First-principles data

AgCuGa₂Se₄ in I-4 | B3LYP | bulk modulus: 52 GPa
Fe₂Cu₄Al₅In₃ in C2 | PBEsol | electronic density of states near the Fermi level (within about 0.4 eV): 0.544 states/eV per atom | spin polarisation of the electronic states near the Fermi level: -17.96 % | max. atomic spin moment ms: 0.383 μ_B | excess enthalpy over a mechanical mixture of I4/mmm FeCu₂Al₄ and I4/mmm FeCu₂In₄: 50.49 meV/atom
In₅Se in Cm, (010) facet, film thickness 7.7 Å | PBEsol (remark: doubtful: the cells may differ in a second way, such as a distortion that only some of them made, so their differences needn't come from the stated change) | surface formation energy: 0.37 J/m^2
Ti₄Ni₄GeSi₃ in Pm | LDA (remark: doubtful: the average over energy may be far from the value at the Fermi level itself, and can even change the other way) | electronic density of states near the Fermi level (within about 0.4 eV): 0.505 states/eV per atom
Sc2PdSi2, (100) film, about 13 Å thick (on the ordered crystal's own axes) | PBEsol | vacuum work function: 3.68 eV
La₃Rh₂Pt₇ in C2/m, neutral Rhᵢ, calculated in a cell of 36 atoms | HSE06 | electronic density of states near the Fermi level (within about 0.4 eV): 0.504 states/eV per atom
Ga₂AlP₂Sb in Imm2, (010) facet, film thickness 12.0 Å | HSE06 | EA: 4.12 eV
magnesium metagermanate ilmenite, Pt_{Mg}, on 1 of 8 sublattice sites | LDA | net spin magnetization integrated over the cell: 1.999 μ_B | max. atomic spin moment ms: 1.262 μ_B
TaRh₃ in P6₃/mmc | r2SCAN | formation energy from the elements: -0.62 eV per atom
LaAuS₂ in Pnnm, Cl_{S}, on 1 of 16 sublattice sites | r2SCAN | calculated largest eigenvalue gap in the neighborhood of the Fermi level: 1.893 eV | calculated ε(lowest unoccupied) − ε(highest occupied): 0.000 eV
BaAgGa₆ in P4/mmm, neutral Nᵢ, relative to the pure elements, supercell of 32 atoms | SevenNet-0 (machine-learned potential) | E_f: 0.34 eV
ZrWMo₂S₈ in P3m1, La_{Zr}, on 1 of 4 sublattice sites | r2SCAN+rVV10 | substitution energy E_sub: 2.34 eV
HfWTi3C5 in R3m, neutral Ti-on-W antisite, 40-atom cell | r2SCAN+SOC | electronic density of states near the Fermi level (within about 0.4 eV): 0.218 states/eV per atom
MgScPd₄Ga₂ in R-3m, (10-10) facet, film thickness 3.8 Å | r2SCAN | electronic density of states near the Fermi level (within about 0.2 eV): 0.429 states/eV per atom
skutterudite BaPt₄Ge₁₂, Zn_{Pt}, on 1 of 8 sublattice sites | r2SCAN (remark: doubtful) | substitution energy E_sub: 1.75 eV
Sc₂HfB₆ in P6/mmm, neutral Vac_{B}, calculated in a cell of 27 atoms | HSE06 | electronic density of states near the Fermi level (within about 0.4 eV): 0.246 states/eV per atom
Ca₃NiIn₃Ge₂ in P-62m, (10-10) facet, film thickness 6.3 Å | r2SCAN+rVV10 | surface formation energy: 1.18 J/m^2
CaPdAs2 in Cmcm, (001) surface, 6.9 Å film | PBEsol | vacuum work function: 4.17 eV
TiIrPt in P6₃/mmc, (11-20) facet, film thickness 8.7 Å | r2SCAN | average nearest-neighbor distance: 2.537 angstrom | z_max − z_min of the slab's atomic positions: 6.716 angstrom | shortest interatomic distance d_min: 2.458 angstrom
LuScS₂Br₂, neutral Lu_{Sc} in a sheet, calculated in a cell of 36 atoms | r2SCAN | thickness d from the bottommost to the topmost atom: 6.064 angstrom | mean radial displacement of the defect's first coordination shell (positive outward): 0.068 angstrom | largest displacement of a host atom: 0.145 angstrom
YPt₂Al in P6₃/mmc, (10-10) facet, film thickness 11.2 Å | PBEsol | vacuum work function: 3.75 eV
Ir₃Pt in P4/mmm, neutral Vac_{Pt}, in the iridium-rich limit, using a cell of 48 atoms | PET-MAD-S 1.6 (machine-learned potential) | E_f: 1.53 eV
Mg₂Ga₂S₂Se₃ in P-3m1, freestanding sheet, 2 monolayers | TM | hole effective mass (harmonic mean over directions): 0.396 m0
BaSrTl₂I₆ in R3 | HSE06 | calculated largest eigenvalue gap in the neighborhood of the Fermi level: 4.354 eV | calculated ε(lowest unoccupied) − ε(highest occupied): 4.354 eV